Computed values

crystal & symmetry & system & method & mean NN distance [Å] & shortest Se–neighbor distance in the first coordination shell [Å] & maximum distance from Se to its first-shell neighbors [Å] \\
\hline
Sn$_3$SeS$_5$ & P3m1 & +1.5% biaxial strain parallel to (0001), zero out-of-plane strain & r2SCAN+D3(BJ) & 2.605 & 2.685 & 2.685 \\